{"formula": "full-Heusler TiRu2Sn", "xc": "HSE06", "theoretical VBM–CBM gap [eV]": 0.69}
{"formula": "CdBr3", "sg": "C2, No. 5", "xc": "r2SCAN", "remark": "doubtful: it relaxed to a cell whose proportions differ from the given one's by over 8%", "volume [Å3/atom]": 35.6}